Computed values

We ran r2SCAN ΔSCF on r2SCAN+rVV10 geometries on a surface Y atom (bonded to 4 O and 2 F, and to Cl of the adsorbate; 0.9 Å below the adsorbate-free surface's top heavy atom) beside reacted SiMe3Cl (split into C3H9Si (on O) and Cl (on Y)) on fluorinated bixbyite Y$_2$O$_3$(111) slab with 3.1 bridge-site F atoms per nm² of surface (coverage 0.52 per nm²) (remark: its lab check passed, but had no case like this; its calibration, in a metal, may not carry over; other products may be lower; less sure for a transition metal in a compound) and found that its core-level Y 3d5/2 binding energy (from the vacuum level of the adsorbate-free surface, calibrated to one measured line) is 161.63 eV.